Computed values

O2(ads) → 2 O(ads) on the Ir(211) surface with a preadsorbed hfac coverage of 1.6 nm⁻², 1.82 nm² cell, hfac: hexafluoroacetylacetonate
functional: optB88-vdW//rev-vdW-DF2
remark: the same calculation in rev-vdW-DF2 missed its lab check on clean surfaces' barriers
Ea from the adsorbed reactant: 0.00 eV
reverse Ea relative to isolated adsorbed products: 1.99 eV

RuF5* → RuF4* + F* on H-precovered, Al-terminated RuAl(100) (14.9 H/nm²), A = 1.07 nm²
functional: r²SCAN+rVV10//rev-vdW-DF2
remark: the same calculation in rev-vdW-DF2 missed its lab check on clean surfaces' barriers; the layer rearranges into a higher form than its reference, and a lower one may exist
Ea from the adsorbed reactant: 0.68 eV

the reaction H2O* → OH* + H* on Mo(321) precovered with 7.2 Cl per nm², 1.11 nm² cell
functional: r²SCAN+rVV10//rev-vdW-DF2
remark: the same calculation in rev-vdW-DF2 missed its lab check on clean surfaces' barriers
Ea from the adsorbed reactant: 0.34 eV
reverse Ea relative to isolated adsorbed products: 1.77 eV
transition-state energy relative to that on the clean surface, both referenced to the gas phase: 0.06 eV

HCOOH* → COOH* + H* on Ru(0001) already carrying 5.9 × 10¹⁴ Cl adatoms/cm², A = 1.02 nm²
functional: optB88-vdW//rev-vdW-DF2
remark: the same calculation in rev-vdW-DF2 missed its lab check on clean surfaces' barriers
Ea from the adsorbed reactant: 0.79 eV
reverse Ea relative to isolated adsorbed products: 0.94 eV
transition-state energy relative to that on the clean surface, both referenced to the gas phase: 0.37 eV

reaction SiCH3* → CH3* + Si* on Ni-terminated δ-Ni2Si(100) (axes b < a < c) precovered with 13.4 Si per nm², A = 1.05 nm²
functional: optB88-vdW//rev-vdW-DF2
remark: the same calculation in rev-vdW-DF2 missed its lab check on clean surfaces' barriers; the surface itself rearranges
Ea from the adsorbed reactant: 1.75 eV
reverse Ea relative to isolated adsorbed products: 2.14 eV
transition-state energy relative to that on the clean surface, both referenced to the gas phase: 1.23 eV

the reaction Rh(CH2CHCH2)2* → Rh(CH2CHCH2)* + CH2CHCH2* on Rh(100)
functional: rev-vdW-DF2
remark: this method missed its lab check
Ea from the adsorbed reactant: 0.28 eV

C2H6(ads) → 2 CH3(ads) on Ni2Al3(10-11) with Al termination
functional: RPBE//rev-vdW-DF2
Ea from the adsorbed reactant: 2.23 eV
TS energy vs. gas-phase reactant: 2.32 eV

surface step cyclo-CCCH2CHCHCHCHCH* → cyclo-CCCH2CCHCHCHCH* + H* on θ-CuAl2(101) (Al/Cu termination)
functional: RPBE//rev-vdW-DF2
Ea from the adsorbed reactant: 1.72 eV